First-principles data

Crystal, System, Theory, Remark, Formation energy at charge 0 [eV]
interstitial O in amorphous In-Ga-Zn oxide (In:Ga:Zn = 3:1:1), "at a site where it rests at charge 0 as a peroxide ion, with O bonded to In at 2.19 Å, In at 2.25 Å, and O bonded to Zn at 2.05 Å, In at 2.23 Å, Fermi level at the conduction band minimum, against ½O2", hybrid DFT (HSE06), "a learned potential made the glass; not checked against measurements, and a related check on crystals missed; one site in one model", 0.88